r2SCAN+rVV10 run on monolayer α-In2Se3 (octahedral In down) supported on NiAl(110) (remark: the sheet didn't stay whole) finished: work of adhesion W_adh for rigid separation = 1.809 J m-2, out-of-plane spacing between the 2D layer and the electrode = 2.118 Å, work function Φ of the contact = 4.879 eV, vacuum level shift on adding the 2D layer = -0.097 eV
DFT-HSE06 run on O interstitial at the TiSi(111)/Si(001) interface, areal density 1.12 × 10¹⁴ cm⁻² (remark: another sort of site lies lower; this method puts another site lower; an idealized interface; the same calculation in r2SCAN failed its lab check) finished: n-type Schottky barrier ΦBn = 0.54 eV, hole Schottky barrier height = 0.61 eV
r2SCAN+rVV10 run on β-Ta2N(11-2-1)/chalcopyrite AgAlTe2(110) (remark: this method failed a lab check: work of separation) finished: work of separation = 1.91 J m-2
DFT-HSE06 run on NiSi(100)/Si(111) interface with Ru substituted for Ni, areal density 1.3 × 10¹⁴ cm⁻² (remark: the contact is strongly strained; an idealized interface; the same calculation in r2SCAN failed its lab check) finished: energy on the Ni site in the first atomic layer of NiSi relative to the main interface site = 0.00 eV, ΔE (substituting for Ni in bulk NiSi, relative to the main interface site) = 0.35 eV
r2SCAN with HSE06 band edges run on Ni5Ga3 on ZnO(10-10) (remark: this method failed its lab check) finished: φBn = 0.02 eV, φBp = 2.47 eV
r2SCAN+rVV10 run on Rh(111) on Ti-ended Ti5Si3(0001) (Mn5Si3 structure) (remark: this method failed its lab check) finished: work of separation = 5.46 J m-2, adhesion work (no more than twice the surface energy of the metal) = 5.34 J m-2, angle of contact = 0 °
r2SCAN+rVV10 run on hexagonal NbN(10-10)/cubic LiCl(100) (remark: this method failed a lab check: work of separation) finished: work of separation = 0.29 J m-2
r2SCAN+rVV10 run on P4/nmm BaHBr(001) on I4/mmm Sr2TiO4(001) finished: work of separation = 0.27 J m-2, shortest distance across the interface = 3.37 Å, interface dipole Δ = 0.30 eV